Calculated properties

* MgO [Fm-3m], Sc on Mg's site next to a vacancy of Mg, charge 0, spin 1/2, about Cs symmetry, nucleus: O with 5 Mg at 2.00 to 2.06 Å, 3.06 Å from the atom with the most spin: HSE06 hybrid DFT (remark: HSE06, which gave the structure, may spread the hole too far) isotropic hyperfine interaction with the oxygen-17 nucleus -3.47 MHz, axial component of the ¹⁷O hyperfine tensor, (A∥ − A_iso)/2 -6.02 MHz, ¹⁷O quadrupole coupling constant 1.09 MHz, asymmetry of the EFG tensor 0.56, atomic spin population (Voronoi partitioning) 0.034 electrons, atomic s spin population ρs (PAW sphere) 0.001 electrons
* InSb (F-43m) with Ge on 3.12% of the Sb sites (4.5×10²⁰ cm⁻³), periodic array of neutral dopants, at the undoped r2SCAN+rVV10 lattice, no spin-orbit coupling: r2SCAN meta-GGA (remark: not checked against measurements) Fermi level depth below the valence band maximum (undoped host, rigid-band approximation, same hole concentration) 0.200 eV, DOS(EF) of the pristine host under equivalent rigid-band hole doping 3.6e+21 per eV per cm³
* clean rutile TiO2(110) slab, ordered monolayer of the amine C18H39N (R-NH2 → RNH2*, R = octadecyl), molecules packed at 5.23 per nm², 2 to a cell: rev-vdW-DF2 (remark: this kind of calculation missed its lab check; sensitive to the slab's thickness; not every molecule is bonded to the surface) monolayer thickness (top atom of the uncoated surface to top atom of the molecules, excluding H) 22.0 Å
* gaseous CH2=C=CH2, name: allene: binary-encounter-Bethe (BEB) theory on G0W0 levels//ωB97X-D3(BJ) (remark: not checked against measurements) total electron-impact ionization cross section Q_ion(12 eV) 0.435 Å², total electron-impact ionization cross section Q_ion(15 eV) 1.18 Å², total electron-impact ionization cross section Q_ion(20 eV) 2.78 Å², total electron-impact ionization cross section Q_ion(30 eV) 5.20 Å², total electron-impact ionization cross section Q_ion(50 eV) 7.14 Å², total electron-impact ionization cross section Q_ion(70 eV) 7.50 Å²